Within DFT-r2SCAN, neutral v(O) (1-fold site) in RbNbAsO5Cl in No. 129 (36 atoms per supercell) is found to have a mean outward shift of the defect site's first shell of neighbours of 0.270 Å and a largest shift of a host atom of 0.270 Å.
A neutral Al vacancy in TaCuAl2 in P4/mmm (32-atom cell) was studied in DFT-r2SCAN, where its mean outward shift of the defect site's first shell of neighbours equals -0.029 Å and its largest shift of a host atom equals 0.116 Å.